Calculations on Sb on B's site in cubic BAs [F-43m] (charge +2) with r²SCAN yield a separation between the antimony atom and each of its 4 nearest arsenic atoms of 2.46 Å and a Sb–As stretching force constant for the 4 nearest As neighbors of 12.5 eV/Å².